1. surface step acac* + HI* → Hacac* + I* on Cu(111), Hacac: acetylacetone (enol), acac: acetylacetonate: rev-vdW-DF2 (remark: this method missed its lab check; no saddle, as the path falls straight to the products; the top lies below the separated reactants or products) energy of the proposed path's top above the separately adsorbed reactants -0.12 eV
2. Ta(CH3)3(NH2)Cl2* + H* → Ta(CH3)2(NH2)Cl2* + CH4* on the N-terminated ε-TaN(10-11) surface: rev-vdW-DF2 (remark: this method missed its lab check; a bond is so stretched that an adsorbate may be little more than its pieces; a pose with a barely broken bond is lower; the barrier may be far too high, as the path may not begin at the reactant's lowest pose; the path may not begin at the reactant's pose; no saddle, as the path falls straight to the products) energy of the proposed path's top above the separately adsorbed reactants 1.29 eV
3. H2O* + Cl* -> HCl* + OH* step on the Al-terminated NiAl(100) slab: RPBE//rev-vdW-DF2 (remark: freeing the products takes more than this barrier; a lower minimum lies just before the saddle; no saddle, and the path may rise further; a reactant or product has no intact minimum) energy of the proposed path's top above the separately adsorbed reactants 0.71 eV